Ba4BiAsO (space group No. 107) / r2SCAN / net spin moment 0.00 μ_B/atom
Hf4ZrC4 (space group No. 12) / r2SCAN / r2SCAN square-wire resistivity ρ (w = 8 nm, T = 300 K) 30.1 μΩ·cm